1. magnesium adatom on molybdenum (110), prior to any reaction with the substrate: PBEsol (remark: the same calculation in r2SCAN+rVV10 missed its lab check) energy required to remove the adatom from the surface to vacuum as a free atom 2.21 eV